DFT results

- otherwise bare Ge(001)-(2×1), reaction GaCH3* → Ga* + CH3* (decomposition of an adsorbed fragment; the group's CH3 moves to a surface Ge atom that is three or more bonds from its site) bridging neighbouring atoms of two dimers in one row (Ge and Ge), slab model with a 2.56 nm² lateral cell: r2SCAN+rVV10 C-Ge distance at the transition state (a bond that the reaction forms) 2.48 Å, Ga-C distance at the transition state (a bond that the reaction breaks) 2.31 Å, lower bound on the transition state's imaginary frequency 373 cm-1